Simulation summary

Compound & Space group & Case & Functional & Integrated p spin density inside the atomic PAW sphere [electrons] \\
\hline
wurtzite GaN & P63mc & Ca on Ga's site next to Li on Ga's site, charge -2, spin 1/2, about Cs symmetry, nucleus: N with 2 Ga at 1.90 Å, 1 Li at 2.07 Å and 1 Ca at 2.19 Å, with the most spin & DFT-HSE06 & 0.538 \\
2H-AlN & - & Si–Y defect pair (Si_{Al}–Y_{Al}), charge 0, spin 1/2, about C1 symmetry, nucleus: N with 1 Si at 1.81 Å and 3 Al at 1.90 to 1.96 Å, 1.81 Å from the atom with the most spin & DFT-HSE06 & 0.034 \\
monoclinic HfO2 & - & N–Y defect pair (N_{O}–Y_{Hf}), charge +3, spin 1/2, on the O site with 3 Hf at a mean 2.08 Å, about C1 symmetry, nucleus: N with 2 O at 1.34 to 1.36 Å, 2 Hf at 2.47 to 2.58 Å and 1 Y at 2.95 Å, part of the defect and with the most spin & DFT-HSE06 & 0.486 \\